First-principles data

Q: What does r2SCAN+rVV10 give for the (110) surface of MgHg3Te4 (P-43m) (ending in Hg2Te2 over MgHgTe2, from the bulk band edges)?
A: The electron affinity (EA) is 5.0 eV.

Q: What does hybrid DFT (HSE06) give for the (001) face of Li3Sr2NbN4 (Pnnm) (outermost layer 2 Li (out of Li2SrN2), subsurface SrN2 (out of Li2SrN2) and Li2Sr2Nb2N4, from the bulk band edges)?
A: The electron affinity (EA) is 0.1 eV.

Task: estimate the r2SCAN+rVV10 result for the (10-1) surface of Sb3AsSe6 (P21/m) (ending in Se over As, Se and Sb, from the bulk band edges).
Answer: electron affinity (EA) 4.8 eV

Q: What does hybrid DFT (HSE06) give for the (100) face of BaGd2PdO5 (P4/mbm) (outermost layer Gd, subsurface 2 O, from the bulk band edges)?
A: The electron affinity (EA) is 0.7 eV.

Q: What does DFT (r2SCAN) give for the (001) face of Sr3Si4P6 (P21/m) (outermost layer 2 P, subsurface Sr, from the bulk band edges)?
A: The electron affinity (EA) is 3.9 eV.

Q: What does hybrid DFT (HSE06) give for the (001) face of Gd(NO3)(OH)2 (P21) (outermost layer O (out of NO2), subsurface NO (out of NO2) and O, from the bulk band edges)?
A: The electron affinity (EA) is 4.3 eV.

Task: estimate the hybrid DFT (HSE06) result for the (102) surface of Ag2AlBSe4 (I-4) (ending in Se over Ag2AlBSe, from the bulk band edges).
Answer: electron affinity (EA) 3.8 eV

Q: What does DFT (r2SCAN) give for the (110) face of TiGeO4 (Cmmm) (outermost layer O, subsurface Ge, from the bulk band edges)?
A: The electron affinity (EA) is 6.8 eV.